At the r2SCAN level, monoclinic Nb2Se3 in P21/m, #11 shows a 400–700 nm absorption cross section per volume of a sphere in water in the small-particle limit of 11 μm²/μm³ and a 700–1350 nm absorption cross section per volume of a sphere in water in the small-particle limit of 6.0 μm²/μm³.